Calculated properties

compound	system	method	remark	binding energy of H relative to an interstitial H 5.7 Å into the amorphous Si3N4, EF at the conduction-band minimum of Al0.25Ga0.75N (positive = bound) [eV]
N dangling bond plus added H (two Si back-bonds) near the Si3N4/Al0.25Ga0.75N polar-face interfaces	interface 2 between Al0.25Ga0.75N (N face, (000-1)) and amorphous Si3N4, 2.6 Å into the Si3N4	r2SCAN	one site in one model; a lower structure may be missing; the defect moves or rebonds away from this site; not checked against measurements	0.15